Relaxed structures from a DFT study of RuCp2 adsorbed on Si(111), with one CH3 on each top Si atom

They can include metastable forms and reference structures, such as a clean host or a free molecule. Learned potentials proposed many of the starting structures, and made any amorphous part.

A slab (C19H46RuSi54), relaxed in r2SCAN+rVV10 with the first 27 atoms held:
120
Lattice="11.531 0 0 -5.7655 9.9862 0 0 0 32" pbc="T T F"
H 1.919 1.111 5
H 5.762 1.111 5
H 9.606 1.111 5
H -0.003 4.44 5
H 3.841 4.44 5
H 7.684 4.44 5
H -1.925 7.769 5
H 1.919 7.769 5
H 5.762 7.769 5
Si 1.922 1.11 6.495
Si 5.766 1.11 6.495
Si 9.609 1.11 6.495
Si 0 4.438 6.495
Si 3.844 4.438 6.495
Si 7.687 4.438 6.495
Si -1.922 7.767 6.495
Si 1.922 7.767 6.495
Si 5.766 7.767 6.495
Si 0 0 7.28
Si 3.844 0 7.28
Si 7.687 0 7.28
Si -1.922 3.329 7.28
Si 1.922 3.329 7.28
Si 5.766 3.329 7.28
Si -3.844 6.657 7.28
Si 0 6.657 7.28
Si 3.844 6.657 7.28
Si 0 0.001 9.629
Si 3.845 0.001 9.628
Si 7.686 0.002 9.628
Si -1.922 3.329 9.63
Si 1.922 3.329 9.63
Si 5.766 3.328 9.628
Si -3.844 6.658 9.629
Si 0 6.657 9.63
Si 3.843 6.658 9.629
Si 0.001 2.219 10.416
Si 3.844 2.22 10.417
Si 7.688 2.22 10.417
Si -1.921 5.548 10.415
Si 1.923 5.548 10.416
Si 5.766 5.546 10.411
Si -3.841 8.878 10.41
Si 0.001 8.877 10.415
Si 3.842 8.878 10.41
Si 0 2.218 12.767
Si 3.843 2.219 12.768
Si 7.689 2.22 12.768
Si -1.921 5.548 12.765
Si 1.923 5.547 12.767
Si 5.766 5.546 12.759
Si -3.842 8.876 12.758
Si 0.001 8.876 12.766
Si 3.843 8.876 12.758
Si 5.766 7.766 13.539
Si 1.922 1.106 13.557
Si 5.767 1.109 13.556
Si 9.611 1.106 13.557
Si 0.001 4.438 13.556
Si 3.847 4.439 13.559
Si 7.688 4.44 13.557
Si -1.922 7.768 13.553
Si 1.925 7.767 13.556
C 5.76 7.776 15.437
C 1.925 1.099 15.465
C 5.768 1.108 15.463
C 9.613 1.105 15.464
C 0.003 4.439 15.463
C 3.855 4.442 15.467
C 7.683 4.448 15.463
C -1.927 7.768 15.459
C 1.928 7.767 15.464
H 2.527 0.274 15.849
H 6.372 6.972 15.849
H -2.941 7.663 15.848
H 4.749 7.654 15.829
H 6.153 8.716 15.828
H 6.375 0.288 15.852
H 10.216 0.283 15.854
H 0.913 0.985 15.857
H 4.755 0.992 15.853
H 8.6 0.995 15.855
H 2.337 2.031 15.858
H 6.175 2.043 15.853
H 10.023 2.039 15.853
H 0.612 3.621 15.852
H 4.452 3.615 15.854
H 8.3 3.639 15.86
H -1.01 4.32 15.854
H 2.842 4.339 15.861
H 6.67 4.322 15.851
H 0.407 5.375 15.851
H 4.276 5.372 15.856
H 8.07 5.391 15.852
H -1.329 6.943 15.851
H 2.535 6.946 15.852
H 0.915 7.653 15.855
H -1.513 8.7 15.851
H 2.337 8.7 15.854
H -2.818 6.545 18.386
C -3.798 6.976 18.529
H -3.391 9.18 18.492
C -4.101 8.372 18.585
H 6.405 5.178 18.676
C 6.511 6.252 18.683
C 5.452 7.2 18.836
C 6.021 8.51 18.777
H 5.479 9.441 18.851
H 4.406 6.968 18.966
Ru 6.869 7.443 20.473
H -2.354 6.48 21.991
C -3.328 6.926 22.117
H -2.889 9.123 22.079
C -3.611 8.326 22.164
H 6.85 5.149 22.287
C 6.97 6.221 22.273
C 6.512 8.486 22.35
C 5.925 7.185 22.418
H 5.986 9.424 22.43
H 4.878 6.968 22.558

A slab (C19H46RuSi54), relaxed in r2SCAN+rVV10 with the first 27 atoms held:
120
Lattice="11.531 0 0 -5.7655 9.9862 0 0 0 32" pbc="T T F"
H 1.919 1.111 5
H 5.762 1.111 5
H 9.606 1.111 5
H -0.003 4.44 5
H 3.841 4.44 5
H 7.684 4.44 5
H -1.925 7.769 5
H 1.919 7.769 5
H 5.762 7.769 5
Si 1.922 1.11 6.495
Si 5.766 1.11 6.495
Si 9.609 1.11 6.495
Si 0 4.438 6.495
Si 3.844 4.438 6.495
Si 7.687 4.438 6.495
Si -1.922 7.767 6.495
Si 1.922 7.767 6.495
Si 5.766 7.767 6.495
Si 0 0 7.28
Si 3.844 0 7.28
Si 7.687 0 7.28
Si -1.922 3.329 7.28
Si 1.922 3.329 7.28
Si 5.766 3.329 7.28
Si -3.844 6.657 7.28
Si 0 6.657 7.28
Si 3.844 6.657 7.28
Si 0 0.001 9.628
Si 3.842 0.001 9.628
Si 7.686 0.001 9.628
Si -1.922 3.329 9.63
Si 1.922 3.327 9.628
Si 5.765 3.329 9.63
Si -3.844 6.658 9.63
Si -0.001 6.658 9.628
Si 3.843 6.657 9.628
Si 0 2.22 10.415
Si 3.844 2.22 10.417
Si 7.687 2.22 10.415
Si -1.922 5.548 10.416
Si 1.922 5.545 10.41
Si 5.765 5.548 10.416
Si -3.844 8.877 10.416
Si -0.002 8.878 10.41
Si 3.845 8.877 10.41
Si -0.001 2.22 12.766
Si 3.845 2.22 12.769
Si 7.686 2.219 12.765
Si -1.922 5.548 12.767
Si 1.921 5.547 12.757
Si 5.765 5.549 12.767
Si -3.845 8.875 12.768
Si -0.002 8.877 12.758
Si 3.844 8.878 12.758
Si 1.921 7.767 13.537
Si 1.922 1.109 13.556
Si 5.767 1.106 13.558
Si 9.608 1.108 13.553
Si 0.002 4.439 13.556
Si 3.842 4.44 13.557
Si 7.687 4.438 13.556
Si -1.92 7.767 13.557
Si 5.762 7.768 13.558
C 1.915 7.758 15.434
C 1.925 1.11 15.463
C 5.777 1.097 15.465
C 9.612 1.098 15.458
C 0.007 4.441 15.463
C 3.84 4.446 15.465
C 7.688 4.438 15.463
C -1.916 7.768 15.465
C 5.756 7.771 15.465
H 6.382 0.274 15.848
H 10.225 0.28 15.84
H 2.521 6.941 15.828
H 0.903 7.635 15.824
H 2.313 8.687 15.846
H 2.533 0.29 15.851
H 0.913 0.993 15.856
H 4.765 0.984 15.86
H 8.603 0.965 15.853
H 2.333 2.045 15.852
H 6.189 2.029 15.856
H 10.01 2.034 15.854
H 0.609 3.618 15.851
H 4.454 3.633 15.858
H 8.297 3.62 15.852
H -1.006 4.33 15.855
H 2.828 4.322 15.853
H 6.676 4.321 15.853
H 0.419 5.373 15.853
H 4.235 5.386 15.853
H 8.093 5.374 15.853
H -1.312 6.945 15.853
H 6.347 6.941 15.858
H -2.929 7.657 15.856
H 4.74 7.676 15.854
H -1.502 8.7 15.854
H 6.178 8.699 15.856
H 9.708 0.113 18.466
H 7.027 0.403 18.566
C 3.222 9.302 18.573
C 1.801 9.456 18.625
H 4.504 7.466 18.658
C 3.519 7.907 18.674
C 2.283 7.2 18.791
H 0.166 7.937 18.817
C 1.222 8.157 18.761
H 2.17 6.13 18.876
Ru 2.494 8.554 20.483
H 9.698 0.562 22.062
H 7.005 0.58 22.193
H 4.758 7.987 22.24
C 1.87 9.692 22.232
C 3.297 9.683 22.163
C 3.734 8.326 22.257
C 2.578 7.497 22.385
C 1.426 8.342 22.369
H 2.575 6.423 22.482
H 0.4 8.017 22.452
